HSE06 hybrid DFT gives a Ga–Ge defect pair (Ga(Si)–Ge(Si)) in alpha-quartz silicon dioxide (charge 0, spin 1/2, about C1 symmetry, nucleus: O with 1 Ge at 1.81 Å and 1 Ga at 2.01 Å, with the most spin) (remark: HSE06, which gave the structure, may spread the hole too far) an isotropic ¹⁷O HFCC of -48.0 MHz, a ¹⁷O anisotropic HFCC A_aniso (A∥ = A_iso + 2A_aniso) of -132 MHz, an oxygen-17 quadrupole coupling constant (QCC) of -13.5 MHz, an asymmetry parameter η of 0.73, a Voronoi spin population of the atom of 0.896 electrons and a net s-electron spin within the atom's projector augmented-wave sphere of 0.013 electrons.

rev-vdW-DF2 gives Zn(C2H5)* on Pt(111) a shortest Zn–Pt bond length between adsorbate and surface of 2.58 Å, an internal Zn-C bond length of the adsorbate of 1.97 Å, an internal C-H bond length of the adsorbate of 1.10 Å and a C-C bond length of the adsorbed species of 1.52 Å.

DFT-LDA gives ZrO2 (polar orthorhombic Pca2₁) doped with Pr on 6.25% of the cation sublattice and charge-balanced by vacancies on 1.56% of O sites (stress-free cell, one SQS of composition Zr30Pr2O63, uniform +P to -P reversal, polar ↔ spacer layers) (remark: not checked against measurements) a ΔEsw (switching barrier) of 29.5 meV per formula unit, an E_reversed − E_initial (dopants fixed in place) of 23.6 meV per formula unit and a spontaneous polarization Ps (half the switched charge along c) of 48.1 μC cm⁻².

transition-state theory on PBEsol with r2SCAN+rVV10's prefactor predicts that Zr_1 on Nb(110) (remark: the same calculation in r2SCAN+rVV10 missed its lab check on barriers) has a per-path rate constant for hopping in the lowest-barrier direction at 25 °C of 2e+09 s⁻¹, a per-path rate constant for hopping in the lowest-barrier direction at 100 °C of 7.6e+09 s⁻¹ and a per-path rate constant for hopping in the lowest-barrier direction at 250 °C of 3.4e+10 s⁻¹.

CCSD(T)//ωB97X-D3(BJ) predicts that the gas-phase formation of MoO2(CH3)Br and In(CH3)2Br from MoO2Br2 and In(CH3)3 via ligand exchange (remark: not checked against measurements) has a ΔHr(T = 298 K) of -47.1 kJ mol⁻¹.

rev-vdW-DF2//r2SCAN+rVV10 gives the etch step (*Ge)2(*SiH)Ge(OH) + H2O(g) + H2O(g) → (*Ge)(*SiH)Ge(OH)2 + *GeH + H2O(g) (H2O breaking the Ge-Ge back bond, with a second H2O as the proton's relay) on Si0.5Ge0.5(100)(2×1) with two H per dimer (one on each atom) (simulation box with 1.22 nm² in-plane area) (remark: r2SCAN+rVV10 missed its lab check on barriers; one random arrangement of the alloy) an energy barrier from the adsorbed reactants to the transition state of 1.74 eV, a ΔETS vs. isolated reactants of 0.83 eV and an Ea,rev (from adsorbed products) of 0.92 eV.

HSE06 hybrid DFT gives Ga on As's site next to Zn on Ga's site in zinc-blende GaAs in F-43m (charge 0, spin 1/2, about Cs symmetry, nucleus: Zn with 3 As at 2.39 to 2.40 Å, part of the defect, 3.13 Å from the atom with the most spin) (remark: probably depends on the cell's size; the isotropic part lacks core polarization) a ⁶⁷Zn Fermi contact parameter a of -2.68 MHz and a ⁶⁷Zn dipolar hyperfine coupling T (A∥ = a_iso + 2T) of -0.29 MHz.

harmonic transition-state theory on rev-vdW-DF2 gives the reaction MoCl5* → MoCl4* + Cl* on Mo(110) precovered with 5.3 CO per nm² (1.12 nm² cell) (remark: this method missed its lab check on clean surfaces' barriers; any barrier to entering the layer is left out; may be too fast, as any rise to the separated fragments isn't counted) a log10 γ (reaction probability per gas-phase collision with the surface, no blocking by the layer, 300 °C) of 0.0.

HSE06 on r2SCAN geometries predicts that an O atom (bonded to 2 In and 2 Zn at 1.94 to 2.19 Å) in a-InZnO (In:Zn = 2:1) (pristine, quenched model 3) (remark: such values missed their lab check; a learned potential made the glass) has a ¹⁷O C_Q of 1.50 MHz.

ωB97M-V/C-PCM//B3LYP-D4 predicts that the reaction in which aqueous acid, as H3O⁺, hydrolyzes the Sn–N bond of a SnF3-NHSn(OH)3 cluster mimicking an oxidized tin nitride surface (microsolvated by 3 additional H2O, c(etchant) = 1 mol/L, bond hydrolysis) (remark: this method missed its lab check; the change with temperature is unreliable; the metal has fewer neighbors than in many solids, so may react far more easily than its film; the metal may hold too few waters; ωB97M-V's barriers on metals are below measured ones; forms with a further bridge, which can be much lower, were left out) has a base-10 logarithm of the per-bond Eyring rate in s⁻¹ at 80 °C and an etchant concentration of 1 mol L⁻¹ of -1.5 and a base-10 logarithm of the per-bond Eyring rate in s⁻¹ at 160 °C and an etchant concentration of 1 mol L⁻¹ of 1.2.

HSE06 on r2SCAN geometries gives a Ga atom (bonded to 5 O; 3.42 Å from the defect) at interstitial H (charge -1; as H on metal; nearest metals Ga at 1.7 Å, Ga at 1.8 Å, Ga at 2.6 Å, Ga at 2.9 Å and Ga at 3.2 Å) in Ga2O3 in the amorphous phase (remark: such values missed their lab check; a learned potential made the glass; usually not the lowest form at this charge) a nuclear quadrupole coupling constant C_Q of ⁷¹Ga of 18.7 MHz.

BEEF-vdW + harmonic transition-state theory on rescaled rev-vdW-DF2 geometries and vibrations gives outward diffusion of O at the Si/Ti-terminated C54-TiSi2(131) surface (axes a < b < c, the most weakly bound atom of an adsorbed layer of 9.5 O atoms/nm² (7 per cell), with the others left on the surface, from its most stable site up to 2.15 Å deep to that on the surface) (remark: not checked against measurements) a log₁₀(k/s⁻¹) at 200 °C of 6.9, a log₁₀(k/s⁻¹) at 300 °C of 8.0 and a log₁₀(k/s⁻¹) at 400 °C of 8.7.

ωB97M-V//ωB97X-D3(BJ) gives the reactant complex of the gas-phase ligand exchange InHCl2 + AlH3 → InH2Cl + AlH2Cl (singlet) (remark: not checked against measurements) an enthalpy relative to the separated reactants at 298 K of -73.8 kJ mol⁻¹.

HSE06 hybrid DFT gives a Mg–O defect pair (Mg(C)–O(C)) in diamond (carbon) (charge 0, spin 1, about Cs symmetry, nucleus: C with 4 C at 1.53 to 1.55 Å, 2.32 Å from the atom with the most spin, mean of 2 alike) (remark: the ground state is unsure) a ¹³C Fermi contact term a of 21.7 MHz, a b(¹³C) (where A∥ = a + 2b) of 2.63 MHz, a Voronoi spin population of the atom of 0.043 electrons, a net s-electron spin within the atom's projector augmented-wave sphere of 0.006 electrons and an atomic p spin population ρp (PAW sphere) of 0.024 electrons.

r2SCAN+rVV10 gives a C atom (in C4HF6; bonded to 2 C and F) of reacted hexafluorobutadiene (turned into C4HF6 (with H from the slab, on Hf and O)) on hydroxylated monoclinic HfO2(001) surface (7.6 bridging OH/nm²) (adsorbed at a surface density of 0.95 × 10¹⁴ per cm²) (remark: other products may be lower) a minimum C–C bond length of 1.33 Å, a longest C–C bond length of 1.46 Å, a r(C-F) of 1.34 Å and a height h above the top non-H atom of the adsorbate-free slab of 3.0 Å.

RPBE predicts that a 4-atom Zn cluster on the bare TaC(100) surface (adsorbed without reacting with the surface) (remark: the same calculation in r2SCAN+rVV10 missed its lab check) has an energy of the heaped or upright form relative to the flat-lying form of 0.31 eV.

HSE06 hybrid DFT predicts that a regular Si-Si bond with added N near the interface of SiO2 on Si0.75Ge0.25(001) strained to Si (1.6 Å into the Si0.75Ge0.25 from interface 1) (remark: one site in one model; its rebonding leaves an atom further out short of a bond; not checked against measurements) has a N binding energy at fixed charge state q = 0 (free-atom reference, positive = bound) of 5.85 eV and an Eb vs. free N atom (EF = Ec of Si0.75Ge0.25, > 0 if bound) of 6.31 eV.

ωB97M-V/C-PCM//B3LYP-D4 gives Ga-P bond breaking by H3PO4(aq) in GaP modeled as a Ga(OH)2(H2O)-PH2 cluster (1 further explicit water, [etchant] = 1 M, path with the metal binding the incoming group first) (remark: this method missed its lab check; the change with temperature is unreliable; the metal has fewer neighbors than in many solids, so may react far more easily than its film; the metal may hold too few waters; ωB97M-V's barriers on metals are below measured ones) a base-10 logarithm of the per-bond Eyring rate in s⁻¹ at 80 °C and an etchant concentration of 1 mol L⁻¹ of 4.1 and a base-10 logarithm of the per-bond Eyring rate in s⁻¹ at 160 °C and an etchant concentration of 1 mol L⁻¹ of 5.8.

r2SCAN meta-GGA predicts that an O atom (bonded to 1 In and 2 Zn; to 2 In and 2 Zn without the defect; 3.05 Å from the defect) at an O vacancy (charge 0; the missing O was bonded to 3 In and 1 Zn; nearest metals In at 1.8 Å, In at 2.0 Å, Zn at 2.5 Å, In at 2.7 Å and In at 3.5 Å) in a-InZnO (In:Zn = 1:3) (remark: such values missed their lab check; a learned potential made the glass; it may ionize in a larger cell) has a ¹⁷O C_Q of -4.29 MHz and an electric field gradient asymmetry parameter of 0.89.

r2SCAN meta-GGA predicts that a Ga atom (bonded to 4 O; to 5 O without the defect; 1.97 Å from the defect) at an O vacancy (charge +2; the missing O was bonded to 2 Ga and 1 Zn; nearest metals Ga at 1.6 Å, Ga at 2.0 Å, Zn at 2.0 Å, Zn at 3.0 Å and Zn at 3.4 Å) in a-GaZnO (Ga:Zn = 1:1) (remark: not checked against measurements; a learned potential made the glass; includes a lasting rearrangement of the glass; without the cell's charged background, about 0.2 eV higher per unit of positive charge; with the core hole its sign may differ) has an initial-state Ga 1s core-level shift (CLS) from the mean Ga binding energy in the defect-free film of -0.48 eV and an initial-state Ga 1s core-level shift (CLS) from the same atom's binding energy in the pristine structure of -0.02 eV.

DD-RSH-CAM predicts that interstitial N in rhombohedral LAO in No. 167 (remark: a lower state may be missing; the guest may have taken a host atom's site; a further charge may be stable; this method missed its lab check) has a lower end of the stable charge-state range of -3 e.

ωB97M-V//r2SCAN+rVV10 predicts that Hf(NMe2)4 adsorbed on AlN(10-10), with one NH2 on each top Al and one H on each top N (molecular adsorption, coverage 1.08 nm⁻²) (remark: not checked against measurements) has a binding energy to the surface (negative if bound) of -1.17 eV.

HSE06 hybrid DFT predicts that a Si-on-O substitution in rhombohedral BTO (chemical potentials referenced to the elemental phases) (remark: an unsure finite-size correction; not checked against measurements) has a defect formation energy at mid-gap of 2.82 eV, a q minimizing the formation energy E_f(q) at EF = Eg/2 above the VBM of 6 e and a formation energy at the VBM for charge state +6 of -9.66 eV.

PBE0-D3(BJ)/SMD//B3LYP-D4 gives the wet-etch step in which aqueous F⁻ breaks the Ge-O bond of the GeO2 cluster model Ge(OH)3-OGe(OH)3 (no extra explicit H2O, [etchant] = 1 M, associative mechanism) (remark: this method missed its lab check; the change with temperature is unreliable; the vibrations don't confirm a saddle; with so few waters the barrier may be far off) a base-10 logarithm of the per-bond Eyring rate in s⁻¹ at 80 °C and an etchant concentration of 1 mol L⁻¹ of 4.8.